According to HSE06-D3(BJ)//r²SCAN+rVV10, the reaction Fe* + Hhfac(g) → Fe(hfac)* + H* (on O) at a top Fe atom (originally bonded to 5 O) on bare α-Fe2O3(01-12) (1.35 nm² cell) (remark: not checked against measurements) has a reaction energy of ligand uptake of -2.29 eV.
According to HSE06 on r²SCAN geometries, sulfur-doped cubic BN (space group F-43m), 6.25% N-site substitution, 5.3×10²¹ cm⁻³ (neutral dopants arranged periodically, fixed undoped r2SCAN cell, without spin-orbit interaction) (remark: not checked against measurements) has a n/ND of 1 and a calculated band gap Eg of the undoped host of 5.787 eV.
At the r²SCAN+rVV10 level, R-type (parallel) bilayer GaS sliding from the AbbA BccB state to the AbbA CaaC state (layers pressed together at 1 GPa, registry given from bottom to top, anions as capital letters) (remark: not checked against measurements) shows a monolayer 2D elastic constant C12 of 22.9 N/m.
According to rev-vdW-DF2, an ordered monolayer of the alcohol C18H38O (R-OH → RO* + ½ H2, R = octadecyl) on clean aluminum (111) surface (remark: this kind of calculation missed its lab check) has a surface density that minimises the energy per adsorbed molecule (3.63, 4.15 and 4.84 compared) of 4.15 molecules/nm².
At the DFT-r2SCAN level, an O atom (bonded to 3 Ga at 1.84 to 1.89 Å) (the 4th highest in coupling of 4 such) in amorphous form of Ga2O3 (quenched sample no. 5, free of defects) (remark: such values missed their lab check; a learned potential made the glass) shows a ¹⁷O quadrupolar coupling constant C_Q of 3.42 MHz and an asymmetry parameter of the nuclear quadrupole interaction of 0.79.
At the DFT-r2SCAN level, an In atom (neighbours O at 2.08, 2.08, 2.17, 2.21, 2.22 and 2.48 Å; nearest metal Ga at 3.02 Å; 3.45 Å from the defect) at an O vacancy holding one H (charge 0; as H on metal; the missing O was bonded to 2 In and 1 Ga; nearest metals Ga at 2.0 Å, In at 2.3 Å, In at 2.9 Å, Ga at 3.0 Å and In at 3.5 Å) in low-density non-crystalline InGaZnO4 (mass density 5.24 g/cm³) (remark: not checked against measurements; a learned potential made the glass; it may ionize in a larger cell; this method's Ga and In couplings were 30 to 70% too small in two measured radicals; the isotropic part lacks core polarization; this form is never the stable one in HSE06) shows an a_iso(¹¹⁵In) of 219 MHz, a ¹¹⁵In hyperfine coupling tensor principal component (smallest in magnitude) of 216 MHz, a second-strongest principal hyperfine coupling to the indium-115 nucleus of 216 MHz and a principal hyperfine parameter Aii of ¹¹⁵In (largest in magnitude) of 223 MHz.
At the binary-encounter-Bethe (BEB) theory on G0W0 levels//ωB97X-D3(BJ) level, gaseous YH(OiPr)2 (name: hydridodiisopropoxoyttrium) (remark: not checked against measurements) shows a k_ion (Maxwellian electrons, kBT = 2 eV) of 7.9e-16 m³/s, a k_ion (Maxwellian electrons, kBT = 3 eV) of 6e-15 m³/s, a k_ion (Maxwellian electrons, kBT = 5 eV) of 3.7e-14 m³/s and a k_ion (Maxwellian electrons, kBT = 10 eV) of 1.9e-13 m³/s.
At the DFT-HSE06 level, a nearest-neighbor C_{N}–P_{Si} pair in sinoite (disilicon dinitride oxide) (most stable configuration of each charge state) (remark: the supercell may bias an open shell's anisotropy; not checked against measurements) shows a lowest principal elastic dipole moment at charge +1 and EF = Ev (positive sign: defect expands the lattice) of -5.8 eV, a middle eigenvalue of the elastic dipole tensor, charge state +1, EF at the valence band maximum (positive for lattice expansion) of -0.6 eV and an elastic dipole tensor, max. principal value (q = +1, EF at VBM, > 0 for expansion) of -0.5 eV.
At the ωB97M-V//ωB97X-D3(BJ) level, the gas-phase ion-pair formation e⁻ + Fe(iPr-amd)2 → Fe(iPr-amd)⁺ + iPr-amd⁻ + e⁻ (iPr-amd: N,N'-diisopropylacetamidinato) (remark: not checked against measurements) shows a 0 K thermochemical threshold energy of 8.14 eV.
At the G0W0@ωB97X-D3(BJ)//ωB97X-D3(BJ) level, gaseous BMe2(CH2tBu) (name: dimethyl(neopentyl)borane) (remark: not checked against measurements) shows a binding energy of occupied level 14, counted from the highest, with levels of like energy grouped of 21.8 eV, a binding energy of occupied level 15, counted from the highest, with levels of like energy grouped of 22.2 eV, a binding energy of occupied level 16, counted from the highest, with levels of like energy grouped of 23.1 eV and a binding energy of occupied level 17, counted from the highest, with levels of like energy grouped of 25.6 eV.
At the rev-vdW-DF2 level, an ordered monolayer of the thiol C11H22S (R-SH → RS* + ½ H2, R = undec-10-enyl) on clean gold (111) surface (coverage 4.58 molecules nm⁻², 1 per surface cell) (remark: not checked against measurements; without the herringbone reconstruction) shows a work function of the bare surface of 5.44 eV.
According to ωB97M-V/SMD//B3LYP-D4, the aqueous cleavage of the In-O bond of In(OH)2(H2O)-OIn(OH)2(H2O) (a cluster model of In2O3) by water (helped by NH3) (3 further explicit waters, etchant at 1 mol/L, hydrolysis) (remark: this method missed its lab check; includes the metal's uptake of water; the metal may hold too few waters; forms with a further bridge, which can be much lower, were left out) has an Eel(TS) − ΣE_el(isolated reactants) for In–O cleavage of -93.9 kJ mol⁻¹.
At the r²SCAN ΔSCF on r²SCAN+rVV10 geometries level, a surface Hf atom (bonded to 6 O, and to F of the adsorbate; 1.5 Å below the adsorbate-free surface's top heavy atom) beside reacted SF4 (split into F3S (on O) and F (on Hf)) on hydroxylated monoclinic HfO2 (-111) facet with 2.3 terminal OH and 2.3 μ-OH groups per nm² (at a coverage of 0.76/nm²) (remark: its lab check passed, but had no case like this; its calibration, in a metal, may not carry over; other products may be lower; less sure for a transition metal in a compound) shows a Hf 4f7/2 core-level binding energy (CLBE, from the surface's pre-adsorption vacuum level, aligned to one measured peak) of 21.38 eV.
According to r²SCAN+rVV10, cleavage along the (0001) plane of rhombohedral dibismuth triselenide (Bi2Se3) (R-3m) (tetradymite structure, cleavage between planes spaced 2.80 Å, Se termination on each face) has an unrelaxed E_sep (opening δ = 1.4 Å) of 0.144 J/m^2, an unrelaxed E_sep (opening δ = 1.9 Å) of 0.187 J/m^2, an unrelaxed E_sep (opening δ = 2.6 Å) of 0.226 J/m^2, an unrelaxed E_sep (opening δ = 3.6 Å) of 0.254 J/m^2 and an ideal work of separation (rigid, fully separated) of 0.291 J/m^2.
According to DFT-HSE06, a near-interface In vacancy at Al2O3 on In-terminated InP(001) (0.2 Å into the InP from interface 1, the upper cation-terminated (001) face of InP against Al2O3, at a site bonded to 3 O + 2 P, Fermi level at the VBM of InP, against tetragonal In) (remark: one site in one model; includes a wider rearrangement of the stack; not converged with the cell's size; a hybrid's energy for a metal is a doubtful reference; not checked against measurements) has a defect formation energy E_f for q = -1 of 5.72 eV.
According to RPBE//rev-vdW-DF2, SiH3SiH2 adsorbed on Ni-terminated δ-Ni2Si(100) (axes b < a < c) precovered with 5.7 CO per nm² (1.05 nm² cell) (remark: the same calculation in rev-vdW-DF2 missed its lab check on clean surfaces; the layer rearranges into a higher form than its reference, and a lower one may exist) has a formation energy relative to SiH4(g) and H2(g) of -0.27 eV.